GW (G0W0 from HSE06) gives Cs3ClBr2 (P-3m1) a theoretical smallest direct gap of 7.390 eV.

DFT-r2SCAN gives Cs2 F6 Si1 (Fm-3m, #225) a theoretical smallest direct gap of 8.131 eV.

DD-r²SCANH predicts that F4 O2 Rb2 Te1 (I4/m, #87) (-2.25% uniaxial deformation along [100], cell otherwise fixed) has a theoretical smallest direct gap of 8.695 eV and a median photon energy hν for optical transitions of 19.07 eV.

DFT-HSE06 predicts that O5 P2 Sr2 (Immm, #71) has a theoretical smallest direct gap of 1.377 eV.